{"compound": "Co₃PtCu₄", "space_group": "P2/m", "system": "-1.6% biaxial strain in the (001) plane", "method": "DFT (r2SCAN)", "volume per atom [Å³ per atom]": 11.9}
{"compound": "AgScF4", "space_group": "P4/mmm", "method": "hybrid DFT (HSE06)", "theoretical direct band gap [eV]": 4.793, "median of the optical transition energies [eV]": 12.15}